Calculated properties

Formula; Symmetry; Case; Theory; Remark; Result
hexagonal Sb3Se4; P63/m; -; PET-OMat-S (machine-learned potential); -; lowest optical phonon at the zone centre (negative if imaginary) -34.39 cm⁻¹
orthorhombic Ag2SnTe4Ti; Fmm2; -; vdW-DF2; doubtful; mean electron effective mass 0.86 electron masses
NaO; Cmce; -; HSE06 hybrid DFT; -; "computed smallest direct gap 4.650 eV; hole mass (harmonic mean over directions) 2.842 m_e"
Fe4As3PSe4; P-1; P-1 order with 40% unlike pairs; DFT (PBEsol); -; volume 15 Å³ per atom